CuAu-ordered InGaP2 (P-4m2), neutral Ga-on-P antisite, 32-atom cell, from the pure elements; SevenNet-0 (machine-learned potential); ΔE_f 1.28 eV
In2ScAlN4 (P2/m); PET-OMat-S+D3(BJ) (machine-learned potential); θ_D^el 607.8 K